Q: What does mBEEF give for Cu2 Ge3 O8 in C2/m, No. 12 (remark: not the ground state)?
A: The net spin moment is 0.2 Bohr magnetons per atom.

Task: estimate the LDA result for a Br6 Cr1 Li1 Rb2(10$\bar{1}$0) slab in P$\bar{3}$m1, No. 164 (slab thickness = 6.3 Å).
Answer: net spin moment 0.3 Bohr magnetons per atom

Q: What does r2SCAN give for Co1 Fe3 Mn1 in Cm, No. 8?
A: The net spin moment is 2.7 Bohr magnetons per atom.

Q: What does PBEsol give for the (010) surface of Sc2Fe2CSn2 in C2/m (5.1 Å film)?
A: The net spin moment is 0.3 Bohr magnetons per atom.

Task: estimate the HSE06 result for a (001) thin film of Ni4 Pt5 (≈8-Å-thick layer, film plane {210} in the underlying cubic frame).
Answer: net spin moment 0.7 Bohr magnetons per atom

Task: estimate the MVS result for Mo3Co in Pm-3n.
Answer: net spin moment 0.6 Bohr magnetons per atom

Task: estimate the HSE06 result for Al2 Ni5 Pd6 Pt3 in C2, No. 5 (remark: doubtful).
Answer: net spin moment 0.3 Bohr magnetons per atom

Task: estimate the r2SCAN+rVV10 result for a Co1 Fe4(001) slab in Fmmm, No. 69 (slab thickness = 9.9 Å).
Answer: net spin moment 2.6 Bohr magnetons per atom

Task: estimate the PBEsol result for the (110) surface of Hf3TaFe4 in P4/mmm (6.5 Å film).
Answer: net spin moment 0.2 Bohr magnetons per atom

Q: What does r2SCAN give for Co2 Ga1 Y2 in Cmmm, No. 65?
A: The net spin moment is 0.4 Bohr magnetons per atom.

Q: What does HSE06 give for UCuSb2 in P4/nmm?
A: The net spin moment is 0.6 Bohr magnetons per atom.

Q: What does optPBE-vdW give for a N2 P1 U2(10$\bar{1}$1) slab in P$\bar{3}$m1, No. 164 (slab thickness = 11.6 Å)?
A: The net spin moment is 0.5 Bohr magnetons per atom.

Q: What does r2SCAN give for Mn1 Ni1 Pd1 in P$\bar{6}$m2, No. 187?
A: The net spin moment is 1.6 Bohr magnetons per atom.

Task: estimate the LDA result for Co1 Ge2 Ni1 Sc1 in I$\bar{4}$m2, No. 119.
Answer: net spin moment 0.0 Bohr magnetons per atom

Q: What does HSE06 give for the (100) surface of Pt2Ni5 in C2/m (4.0 Å film)?
A: The net spin moment is 0.9 Bohr magnetons per atom.

Task: estimate the r2SCAN+rVV10 result for a Fe2 Ge1 O5(001) slab in Cmcm, No. 63 (slab thickness = 14.2 Å).
Answer: net spin moment 1.1 Bohr magnetons per atom